Computed values

1. SiH(CH3)3(ads) on I-precovered Mo(110) with an I areal density of 5.3 × 10^14 cm⁻², A = 1.12 nm²: rev-vdW-DF2 C-Si bond length of the adsorbed species 1.88 Å, Si-H bond length of the adsorbed species 1.50 Å
2. cyclo[C(CH2CH3)(SiI)CHCHCHCH] adsorbed on Ni/Si-terminated NiSi(010) (axes b < a < c): rev-vdW-DF2 (remark: some starts fell apart, so it may be short-lived) C-Si bond length of the adsorbed species 1.99 Å, Si-I bond length of the adsorbed species 2.74 Å